Formula, Space group, System, Theory, Remark, Result
Cd2HgS3, P3m1, -, Stillinger-Weber (force field), -, shear modulus (Hill average) 35.15 GPa; Young's modulus (Hill average) 89.00 GPa; elastic constant C11 113.5 GPa; elastic constant C12 39.57 GPa; elastic constant C13 36.74 GPa; elastic constant C33 117.9 GPa
cubic Ac2ZnSn, Fm-3m, under biaxial strain of +1% in the (001) plane, DFT (r2SCAN), without LO-TO splitting, top optical phonon 109 cm-1
trigonal Ga2BAs3, P3m1, under biaxial strain of +2% in the (0001) plane, DFT (PBEsol), -, volume 20 Å³/atom
GaSe, -, sheet, rSCAN, -, lowest optical phonon at the zone centre (negative if imaginary) 58.10 cm⁻¹
monoclinic Li6Hf2O7, C2/c, "ε_[100] = -1.2%, uniaxial", DFT (PBE), -, "hole mass (harmonic mean over directions) 1.281 m_e; energy relative to the unstrained cell 1.022 meV/atom; uniaxial stress, positive in tension -2.367 GPa"
rhombohedral In2Ga2AlN5, R-3m, -, DFT (PBEsol), -, density 7.411 g/cm³; mean distance to the nearest neighbour 2.151 Å; lattice constant a 3.082 Å; lattice constant c 38.08 Å; mean distance from the In site to its 6 nearest neighbours 2.285 Å
ZnSnBr6, -, "sheet, +2% biaxial strain in its plane", DFT (PBEsol), -, "energy relative to the unstrained cell 3.142 meV/atom; mean in-plane stress, positive in tension 0.577 N/m"
orthorhombic NaFeF3, Cmcm, FM, PW91, doubtful: it includes the strain energy of another functional's geometry, energy of formation -2.4 eV/atom
tetragonal Cs2LiInCl4, P4mm, keeping the Cs2LiAgCl4 lattice, PBE+rVV10L, -, calculated smallest direct gap 2.459 eV
Ge2Si, Imm2, at 4 GPa, DFT (PBEsol), doubtful, mean electron mass 0.25 m_e
monoclinic Sn2Ge3S5, C2/m, -, MACE-MPA-0 (machine-learned potential), -, bulk modulus 54 GPa
o-HfO2, Pca21, "ε_[100] = +0.8%, uniaxial", PET-OMat-S (machine-learned potential), -, lowest optical phonon at the zone centre (negative if imaginary) 116.4 cm⁻¹
tetragonal BaSrNb2O6, P4/mmm, -, MACE-MPA-0 (machine-learned potential), -, volume 14 Å³/atom
hexagonal CrP, P63/mmc, keeping the CrAs lattice, DFT (r2SCAN), -, net moment 1.4 μB/atom
fluorite-type CoSi2, Fm-3m, +1% biaxial strain in the (001) plane, SCAN, -, density of states within about 0.2 eV of the Fermi level 0.326 states/eV per atom; mean Fermi velocity 7.839 10⁵ m/s
hexagonal Co4GeSi, P-6m2, -, DFT (PBEsol), -, density of states within about 0.2 eV of the Fermi level 0.979 states/eV per atom